When monoclinic Al1 Ga1 N1 P1 [Cm, #8] (-3% isotropic strain within the (010) plane) is calculated with GW (G₀W₀@PBE), the calculated smallest direct gap is 1.153 eV.

We ran HSEsol on an ultrathin sheet of Ge1 Pt3 Se4 and found that its calculated smallest direct gap is 0.921 eV.

We ran HSE06@PBE on rhombohedral Ca1 Mg1 O2 [R-3m, #166] and found that its calculated smallest direct gap is 6.180 eV.

We ran LDA on TiAsCl [P3m1] and found that its calculated smallest direct gap is 0.811 eV.

We ran HSE06@PBE on cubic Ba4 O12 Sn1 Zr3 [Im-3m, #229] and found that its calculated smallest direct gap is 5.764 eV.

We ran PBEsol on hexagonal ordered InGa0.5Al0.5O3 [P-6m2, #187] (-0.75% isotropic strain within the (0001) plane) and found that its calculated smallest direct gap is 2.228 eV.

When monoclinic ordered MoS1.5Se0.25Te0.25 [Pm, #6] (strained +1.5% in shear between [010] and [001]) is calculated with HSE06@PBE, the calculated smallest direct gap is 1.647 eV.

When Sr4CuCoN4 [C2/m] is calculated with mBJ, the calculated smallest direct gap is 0.374 eV.

When W3MoTe8 [P-6m2] is calculated with LAK, the calculated smallest direct gap is 0.956 eV.

When monoclinic Hf1 O6 Pb1 Sr2 [C2/m, #12] is calculated with HSE06@PBE, the calculated smallest direct gap is 3.963 eV.

When trigonal ordered MoS0.5SeTe0.5 [P3m1, #156] (-1.5% isotropic strain within the (0001) plane) is calculated with GW (G₀W₀@PBE) (remark: doubtful), the calculated smallest direct gap is 1.280 eV.

When In2GaAl3P6 [Cm] (+2% uniaxial strain along [010]) is calculated with PW91, the calculated smallest direct gap is 1.530 eV.

In the lab, unstrained InGaO3 (β-Ga2O3 type, C2/m) shows a band gap of 3.3 eV (approximate). When InGaO3 II (-3% isotropic strain within the (11-20) plane) is calculated with HSE06@PBE, the calculated smallest direct gap is 3.846 eV.

We ran GW (G₀W₀@PBE) on orthorhombic Au1 Cs1 Se1 [Cmcm, #63] and found that its calculated smallest direct gap is 3.214 eV.

When W2S3Se [Pmm2] is calculated with HSE06@PBE, the calculated smallest direct gap is 1.758 eV.

When triclinic potassium orthostannate [P-1, #2] (-1.5% isotropic strain within the (001) plane) is calculated with PBEsol, the calculated smallest direct gap is 2.547 eV.